First-principles data

| formula | space group | method | result |
|---|---|---|---|
| CaMg4In2 | P42/mnm | r2SCAN meta-GGA | worst-axis resistivity scaling figure of merit ρ0 × λ 25.9 ×10⁻¹⁶ Ω m² |
| Sc-Zr-Co compound Sc3ZrCo | C2/m, monoclinic | r2SCAN meta-GGA | worst-axis resistivity scaling figure of merit ρ0 × λ 29.6 ×10⁻¹⁶ Ω m²; transport spin polarization -4 % |
| Y-Cu-Al compound YCuAl3 | Pnma, orthorhombic | r2SCAN meta-GGA | worst-axis resistivity scaling figure of merit ρ0 × λ 42.4 ×10⁻¹⁶ Ω m² |
| Ca-Ag-Al compound Ca2AgAl | P2_1/m, monoclinic | r2SCAN meta-GGA | worst-axis resistivity scaling figure of merit ρ0 × λ 39.9 ×10⁻¹⁶ Ω m² |
| yttrium hafnium aluminum carbide Y2Hf4Al3C3 | C2/c, monoclinic | r2SCAN meta-GGA | worst-axis resistivity scaling figure of merit ρ0 × λ 69.5 ×10⁻¹⁶ Ω m² |
| Nb-Mn-Al compound Nb2MnAl3 | P6_3/mmc, hexagonal | r2SCAN meta-GGA | worst-axis resistivity scaling figure of merit ρ0 × λ 26.4 ×10⁻¹⁶ Ω m² |
| calcium scandium oxide CaSc4O6 | Cmcm, orthorhombic | r2SCAN meta-GGA | worst-axis resistivity scaling figure of merit ρ0 × λ 156 ×10⁻¹⁶ Ω m² |
| BaSr2Pt | Cc | r2SCAN meta-GGA | worst-axis resistivity scaling figure of merit ρ0 × λ 57.3 ×10⁻¹⁶ Ω m² |
| calcium gold sulfide Ca6Au2S | P2_1/c, monoclinic | r2SCAN meta-GGA | worst-axis resistivity scaling figure of merit ρ0 × λ 33.4 ×10⁻¹⁶ Ω m² |
| Ni3Zn | Cmmm | r2SCAN meta-GGA | worst-axis resistivity scaling figure of merit ρ0 × λ 9.07 ×10⁻¹⁶ Ω m²; transport spin polarization 20 % |
| La-Sc-Al compound LaScAl6 | P-6m2, hexagonal | r2SCAN meta-GGA | worst-axis resistivity scaling figure of merit ρ0 × λ 28.0 ×10⁻¹⁶ Ω m² |
| Co2SeS | P2, monoclinic | r2SCAN+rVV10 | worst-axis resistivity scaling figure of merit ρ0 × λ 63.0 ×10⁻¹⁶ Ω m² |
| Li-Pt-Ga compound Li2PtGa2 | R-3m, rhombohedral | r2SCAN meta-GGA | worst-axis resistivity scaling figure of merit ρ0 × λ 16.8 ×10⁻¹⁶ Ω m² |
| Sr-Cu-Ga-Al compound Sr2CuGa3Al4 | P-4m2, tetragonal | r2SCAN meta-GGA | worst-axis resistivity scaling figure of merit ρ0 × λ 54.2 ×10⁻¹⁶ Ω m² |
| Sc-Cu-Au-Al compound ScCuAu4Al2 | R-3m, rhombohedral | r2SCAN meta-GGA | worst-axis resistivity scaling figure of merit ρ0 × λ 13.2 ×10⁻¹⁶ Ω m² |
| Sc-Hf-Co compound Sc2HfCo3 | P-3m1, trigonal | r2SCAN meta-GGA | worst-axis resistivity scaling figure of merit ρ0 × λ 16.2 ×10⁻¹⁶ Ω m²; transport spin polarization 57 % |
| La-Pd-In compound La3Pd4In7 | C2/m, monoclinic | r2SCAN meta-GGA | worst-axis resistivity scaling figure of merit ρ0 × λ 35.7 ×10⁻¹⁶ Ω m² |
| CaAgBi | P63/mmc | r2SCAN+rVV10 | worst-axis resistivity scaling figure of merit ρ0 × λ 822 ×10⁻¹⁶ Ω m² |
| ZrPd2Zn | Pmmn | r2SCAN meta-GGA | worst-axis resistivity scaling figure of merit ρ0 × λ 16.7 ×10⁻¹⁶ Ω m² |
| Hf3NiIr2Zn2Al | Amm2, orthorhombic | r2SCAN meta-GGA | worst-axis resistivity scaling figure of merit ρ0 × λ 29.2 ×10⁻¹⁶ Ω m² |
| Y-Au-Zn compound Y2Au2Zn3 | C2/m, monoclinic | r2SCAN meta-GGA | worst-axis resistivity scaling figure of merit ρ0 × λ 27.6 ×10⁻¹⁶ Ω m² |
| Ti-Ni-Ru compound Ti6Ni5Ru | C2/m, monoclinic | r2SCAN meta-GGA | worst-axis resistivity scaling figure of merit ρ0 × λ 28.3 ×10⁻¹⁶ Ω m² |
| Y2Ru2Si2B | C2/m | r2SCAN meta-GGA | worst-axis resistivity scaling figure of merit ρ0 × λ 43.8 ×10⁻¹⁶ Ω m² |
| manganese rhodium arsenide Mn4Rh2As3 | Amm2, orthorhombic | r2SCAN meta-GGA | worst-axis resistivity scaling figure of merit ρ0 × λ 58.9 ×10⁻¹⁶ Ω m²; transport spin polarization 12 % |
| FeCo3 | Imma | r2SCAN meta-GGA | worst-axis resistivity scaling figure of merit ρ0 × λ 11.5 ×10⁻¹⁶ Ω m²; transport spin polarization 61 % |
| CaScAl2 | P4/mmm | r2SCAN meta-GGA | worst-axis resistivity scaling figure of merit ρ0 × λ 16.5 ×10⁻¹⁶ Ω m² |
| lanthanum cobalt aluminum boride LaCo2Al2B | P4/mmm, tetragonal | r2SCAN meta-GGA | worst-axis resistivity scaling figure of merit ρ0 × λ 21.7 ×10⁻¹⁶ Ω m²; transport spin polarization 57 % |
| V4Ge2CN | P-3m1, trigonal | r2SCAN meta-GGA | worst-axis resistivity scaling figure of merit ρ0 × λ 26.2 ×10⁻¹⁶ Ω m² |
| Sc3Ga2Al | P4/mmm | r2SCAN meta-GGA | worst-axis resistivity scaling figure of merit ρ0 × λ 20.7 ×10⁻¹⁶ Ω m² |
| Sc-Co compound Sc4Co3 | R-3m, rhombohedral | r2SCAN meta-GGA | worst-axis resistivity scaling figure of merit ρ0 × λ 38.6 ×10⁻¹⁶ Ω m² |
| Sc6Ge2Te3Se | C2/m, monoclinic | r2SCAN meta-GGA | worst-axis resistivity scaling figure of merit ρ0 × λ 35.7 ×10⁻¹⁶ Ω m² |
| lanthanum rhenium osmium boride La2ReOs2B5 | C2, monoclinic | r2SCAN meta-GGA | worst-axis resistivity scaling figure of merit ρ0 × λ 69.6 ×10⁻¹⁶ Ω m² |